Simulation summary

gittinsite (CaZrSi2O7) / r2SCAN meta-GGA / rigidity modulus: 66 GPa / Young's modulus (Y): 172 GPa
orthorhombic TaWSi (space group Pnma) / r2SCAN meta-GGA / rigidity modulus: 113 GPa / Young's modulus (Y): 294 GPa
HfMnSb2 (space group P-3m1) / DFT (PBEsol) / rigidity modulus: 47 GPa / Young's modulus (Y): 116 GPa
TaMn2Pt9 (space group P4/mmm) / r2SCAN meta-GGA / rigidity modulus: 97 GPa / Young's modulus (Y): 257 GPa
monoclinic Ra2CoSi2O7 (space group C2/c) / r²SCAN+U / rigidity modulus: 32 GPa / Young's modulus (Y): 85 GPa
HCl phase III / r²SCAN+rVV10 / rigidity modulus: 6 GPa / Young's modulus (Y): 13 GPa
Ca2Ni5Cu12 (space group R-3m) / r2SCAN meta-GGA / rigidity modulus: 61 GPa / Young's modulus (Y): 158 GPa
monoclinic ZrTiC (space group C2/m) / r2SCAN meta-GGA / rigidity modulus: 67 GPa / Young's modulus (Y): 171 GPa
monoclinic CuNbO3 (space group C2/m) / r2SCAN meta-GGA / rigidity modulus: 25 GPa / Young's modulus (Y): 65 GPa
monoclinic Zr2CoSi2 (space group C2/m) / r2SCAN meta-GGA / rigidity modulus: 106 GPa / Young's modulus (Y): 261 GPa
orpiment (As2S3) / r²SCAN+rVV10 / rigidity modulus: 14 GPa / Young's modulus (Y): 34 GPa; vs experiment: As2S3 (amorphous): shear modulus 6 GPa, Young's modulus 15.9 GPa (298 K)
tetragonal Zr3GeO8 (space group I-42m) / r2SCAN meta-GGA / rigidity modulus: 65 GPa / Young's modulus (Y): 177 GPa
monoclinic BaMgCrF7 (space group P21/c) / r²SCAN+U / rigidity modulus: 34 GPa / Young's modulus (Y): 87 GPa
orthorhombic Hf2Ni3Ga5 (space group Cmc21) / r2SCAN meta-GGA / rigidity modulus: 64 GPa / Young's modulus (Y): 168 GPa
rhombohedral La2MgNiO6 (space group R-3) / r²SCAN+U / rigidity modulus: 76 GPa / Young's modulus (Y): 199 GPa
orthorhombic Cs2WSe4 (space group Pnma) / r²SCAN+rVV10 / rigidity modulus: 9 GPa / Young's modulus (Y): 22 GPa